crystal  space group  case  theory  result
FeCrO2(OH)2  No. 14  -  r²SCAN+rVV10  ΔH_f -1.71 eV atom⁻¹
Re2CoNiSi2  No. 63  -  r2SCAN  incompressibility 315 GPa
LiMnGe2O6  No. 53  -  r²SCAN+U+rVV10  E(lowest non-FM order) − E(FM) -2 meV per magnetic atom
TiCrH4  No. 166  without spin polarization  r2SCAN  ΔH_f -0.18 eV atom⁻¹
Ti2Te2Se  No. 166  -  r²SCAN+rVV10  atomic volume 23.4 Å^3/atom
CaAu2Al  No. 194  -  r2SCAN  atomic volume 20.8 Å^3/atom
half-Heusler MnIrSb  -  -  r2SCAN  atomic volume 19.1 Å^3/atom
As4OS3·H2O  No. 1  -  a fit to the RPA's screening (on r²SCAN's bands)  inverse screening length μ 1.20 Å⁻¹
half-Heusler TiPdSn  F-43m  -  r2SCAN  magnetization M 0.00 μ_B/atom
KCu3Se2  C2/m  -  r2SCAN  magnetization M 0.00 μ_B/atom
K2LiAlSb2  No. 115  -  PBE  calculated band gap E_g 0.18 eV
Bi2ScGaO6  No. 6  -  HSE06  calculated minimum direct band gap 3.97 eV
NiRhF7  No. 12  -  r²SCAN+U  ρ_calc 3.64 g/cm³; energy above the lowest-energy combination of other phases 28 meV per atom
Li3Co2Fe2O8  No. 12  -  PBE+U  ΔH_f -1.66 eV atom⁻¹
YB  No. 166  -  r²SCAN+rVV10  ρ_calc 4.85 g/cm³; energy above the lowest-energy combination of other phases 60 meV per atom; atomisation energy per atom 5.75 eV atom⁻¹
selenium oxybromide  No. 2  -  PBE+D3  magnetization M 0.00 μ_B/atom